Crystal & Space group & System & Method & Remark & Result \\
\hline
cubic perovskite BaMoO₃ & - & (110) plane strained biaxially by +1% & MACE-MPA-0 (machine-learned potential) & without LO-TO splitting & top zone-centre optical mode 432 cm⁻¹ \\
SbAsSe₂Te & - & nanosheet & DFT-HSE06 & - & calculated energy band gap 1.1 eV \\
ordered In₀.₅Ga₀.₅N & P3m1, no. 156 & -0.75% [11̄00] uniaxial strain & PET-MAD-S 1.6 (machine-learned potential) & - & strain energy 0.528 meV per atom; tension-positive uniaxial stress -1.589 GPa \\
LiTlTaP₃ & Ama2, no. 40 & - & PET-MAD-S 1.6 (machine-learned potential) & - & V/N 21 Å³/atom \\